We ran r²SCAN on neutral nickel on the platinum site in rhombohedral LaPtNiAl (space group R3m, No. 160) (supercell of 32 atoms) and found that its average nearest-neighbor outward relaxation at the defect site is -0.052 angstrom and its maximum host-atom displacement is 0.074 angstrom.
When a (0001)-oriented film of Mn₂Ga₂Si (thickness: approx. 10 Å, indexing: ordered cell, substitution: Al for outermost Ga) is calculated with vdW-DF-cx, the total magnetic moment per atom is 0.70 μB per atom.
We ran HSE on cubic KTaO₃ and found that its calculated largest spacing between adjacent energy levels near the Fermi level is 3.493 eV and its calculated electronic gap between occupied and empty levels is 3.493 eV. As measured, it has a band gap of 3.5 eV (perovskite, approximate).
We ran SevenNet-l3i5 (machine-learned potential) on monoclinic PbCuF₄ (space group C2/m, No. 12) and found that its GH is 16.54 GPa, its isotropic Young's modulus in the Voigt–Reuss–Hill (VRH) scheme is 42.96 GPa, its Voigt-Reuss-Hill Poisson ratio ν_VRH is 0.299, its vL (polycrystal) is 3.101 km/s, its polycrystalline transverse sound velocity is 1.661 km/s and its elastic Debye temperature θD is 219.2 K.
We ran r²SCAN on a neutral gallium vacancy in tetragonal Y₂Co₂Ga (space group P4/mbm, No. 127) (30-atom supercell, elemental reference states) and found that its E_f is 2.31 eV.
When the (0001) surface of trigonal Ca₂Pd₆Sn (space group P3̄m1, No. 164) (film 17.9 angstroms in thickness) is calculated with DFT-LDA, the mean density of states in a window of roughly ±0.2 eV centred on EF is 0.364 states/eV per atom.
When a selenium dopant on a tellurium site (3-fold site) in triclinic KHTe (space group P1, No. 1) (25% Se substitution) is calculated with HSE, the calculated largest spacing between adjacent energy levels near the Fermi level is 1.137 eV and the calculated electronic gap between occupied and empty levels is 1.137 eV.
When a sheet of Sn4Se3S5 is calculated with PET-OMAD-S (machine-learned potential) (remark: doubtful: the cell and its end members may not have kept one structure), the mixing enthalpy ΔH_mix with respect to SnS₂ and SnSe₂ in the same 2D structure is 5.671 meV atom⁻¹.